DFT results

Q: What does DFT (PBEsol) give for Hf diffusion along the coincidence interface of Rh(111) with Al-terminated α-Al₂O₃(0001) (coincidence-site match of 3:1 surface cells, θ = 30°, Al₂O₃ strain -2.2%, -2.2%) (remark: the same calculation in r2SCAN missed its lab check; an idealized interface; the cell's two interfaces act on each other across the thin layer)?
A: The energy barrier for migration along [1̄01] of the pair formed by Hf on a Rh site and a Rh vacancy is 2.02 eV and the energy barrier for migration along [12̄1] of the pair formed by Hf on a Rh site and a Rh vacancy is 2.02 eV.

Q: What does RPBE give for GB diffusion of Hf in the Σ5 (210)[001] symmetric tilt GB of fcc Rh (remark: the same calculation in r2SCAN missed its lab check; may depend on the cell's width)?
A: The energy barrier for migration along [001] of the pair formed by Hf on a Rh site and a Rh vacancy is 1.79 eV and the Hf interstitial(cy) migration barrier along [12̄0] is 2.01 eV.